{"formula": "NbWReS6", "case": "sheet", "xc": "DFT-LDA", "conduction band minimum below the vacuum level [eV]": 4.71}
{"formula": "PtSeTe", "sg": "P3m1, #156", "case": "(11-20) surface, slab thickness = 3.9 Å", "xc": "GGA-PBE", "conduction band minimum below the vacuum level [eV]": 4.19}
{"formula": "HfMoN2", "sg": "P-6m2, #187", "case": "(11-20) surface, slab thickness = 4.4 Å", "xc": "GGA-PBE", "conduction band minimum below the vacuum level [eV]": 3.41}
{"formula": "PbSnO2", "sg": "P4mm, #99", "case": "sheet, 2-layer slab", "xc": "rev-vdW-DF2", "remark": "doubtful", "conduction band minimum below the vacuum level [eV]": 2.16}
{"formula": "SnZnSe2", "sg": "R3m, #160", "case": "sheet, 2-layer slab", "xc": "PBE0@PBE", "remark": "doubtful", "conduction band minimum below the vacuum level [eV]": 3.51}
{"formula": "tetragonal BaO2", "sg": "I4/mmm, #139", "case": "(001) surface, slab thickness = 6.8 Å", "xc": "HSE06@PBE", "conduction band minimum below the vacuum level [eV]": 1.49}
{"formula": "rutile TiO2", "sg": "P42/mnm, #136", "case": "(110) surface, slab thickness = 6.4 Å", "lab value": "TiO2 (rutile, P42/mnm): electron affinity = 4 eV (single crystal, derived from Au barrier height, assuming effective mass 9 m0, Au Schottky barrier)", "xc": "HSE", "conduction band minimum below the vacuum level [eV]": 4.49}
{"formula": "MgO", "sg": "Fm-3m", "case": "(110) surface, 17.9 Å film", "lab value": "MgO (Fm-3m): electron affinity = 1 eV", "xc": "PBE+D3", "conduction band minimum below the vacuum level [eV]": 2.42}
{"formula": "PbSnI6", "sg": "R3, #146", "case": "sheet, 2-layer slab", "xc": "DFT-LDA", "conduction band minimum below the vacuum level [eV]": 5.59}
{"formula": "Mg2SSe", "sg": "P3m1", "case": "(11-20) surface, 10.3 Å film", "xc": "GGA-PBE", "conduction band minimum below the vacuum level [eV]": 3.29}
{"formula": "ordered AlP0.75As0.25", "sg": "R3m, #160", "case": "(11-20) surface, slab thickness = 5.9 Å", "xc": "GGA-PBE", "conduction band minimum below the vacuum level [eV]": 5.11}
{"formula": "cadmoselite (CdSe)", "case": "(10-10) surface, slab thickness = 11.2 Å", "lab value": "CdSe (hexagonal, P63mc): electron affinity = 4.95 eV", "xc": "GGA-PBEsol", "conduction band minimum below the vacuum level [eV]": 4.54}
{"formula": "GaAlNAs", "sg": "P3m1, #156", "case": "(11-20) surface, slab thickness = 5.4 Å", "xc": "GGA-PBEsol", "conduction band minimum below the vacuum level [eV]": 4.62}
{"formula": "PbSO3", "sg": "P21/m", "case": "(010) surface, 10.8 Å film", "xc": "PBE+rVV10L", "conduction band minimum below the vacuum level [eV]": 3.04}
{"formula": "AlGaTe2", "case": "Pb substituting for Ga in a sheet, 20% Pb", "xc": "GGA-PBEsol", "conduction band minimum below the vacuum level [eV]": 4.28}
{"formula": "3R-MoS2", "sg": "R3m", "case": "sheet, 3 layers", "lab value": "MoS2 (P63/mmc): electron affinity = 4 eV", "xc": "DFT-LDA", "remark": "doubtful", "conduction band minimum below the vacuum level [eV]": 4.58}
{"formula": "BePdF6", "sg": "R-3, #148", "case": "(11-20) surface, slab thickness = 12.0 Å", "xc": "GGA-PBE", "conduction band minimum below the vacuum level [eV]": 9.05}
{"formula": "In6TeSe3S2", "case": "sheet", "xc": "PBE+D4", "remark": "doubtful", "conduction band minimum below the vacuum level [eV]": 4.40}
{"formula": "Pt2PBr", "sg": "R3m, #160", "case": "sheet, 1-layer-thick film", "xc": "PBE+rVV10L", "remark": "doubtful", "conduction band minimum below the vacuum level [eV]": 5.01}
{"formula": "3R-WS2", "sg": "R3m, #160", "case": "sheet, 3-layer slab", "xc": "PBE+D3(BJ)", "remark": "doubtful", "conduction band minimum below the vacuum level [eV]": 3.88}
{"formula": "Ga2CS", "sg": "R3m, #160", "case": "(11-20) surface, slab thickness = 8.8 Å", "xc": "HSE06@PBE", "conduction band minimum below the vacuum level [eV]": 4.03}
{"formula": "tetragonal ZnF2", "case": "(110) surface, slab thickness = 10.2 Å", "xc": "r²SCAN", "conduction band minimum below the vacuum level [eV]": 4.63}
{"formula": "Ga2AlNP2", "sg": "Imm2, #44", "case": "(100) surface, slab thickness = 7.3 Å", "xc": "revPBE", "conduction band minimum below the vacuum level [eV]": 4.49}
{"formula": "delta-GaSe", "case": "sheet, 2-layer slab", "lab value": "GaSe (phase not stated): electron affinity = 3.35 eV", "xc": "r²SCAN+D3(BJ)", "conduction band minimum below the vacuum level [eV]": 3.66}
{"formula": "SrSiN2", "sg": "P21/c, #14", "case": "(010) surface, slab thickness = 7.3 Å", "xc": "GGA-PBEsol", "conduction band minimum below the vacuum level [eV]": 1.73}
{"formula": "ordered Ge0.5Sn0.5S0.5Se0.5", "sg": "R3m, #160", "case": "(11-20) surface, slab thickness = 4.0 Å", "xc": "DFT-LDA", "conduction band minimum below the vacuum level [eV]": 3.82}
{"formula": "Cd2ZnSSe2", "sg": "I-4m2, #119", "case": "(100) surface, slab thickness = 10.5 Å", "xc": "PBE+D3", "conduction band minimum below the vacuum level [eV]": 4.24}
{"formula": "GaAlP2", "sg": "R3m", "case": "(11-20) surface, 5.8 Å film", "xc": "GGA-PBEsol", "conduction band minimum below the vacuum level [eV]": 5.18}
{"formula": "KY2AgO4", "sg": "C2/m, #12", "case": "(010) surface, slab thickness = 5.1 Å", "xc": "GGA-PBE", "conduction band minimum below the vacuum level [eV]": 2.02}
{"formula": "Cd2PI", "sg": "P3m1", "case": "(11-20) surface, 8.7 Å film", "xc": "PBEsol+D3", "conduction band minimum below the vacuum level [eV]": 3.96}
{"formula": "ordered Sc0.5In0.25Al0.25N", "sg": "R-3m, #166", "case": "(11-20) surface, slab thickness = 6.3 Å", "xc": "PBE0", "conduction band minimum below the vacuum level [eV]": 2.71}
{"formula": "ZnBi2Se4", "case": "sheet", "xc": "GGA-PBEsol", "conduction band minimum below the vacuum level [eV]": 4.77}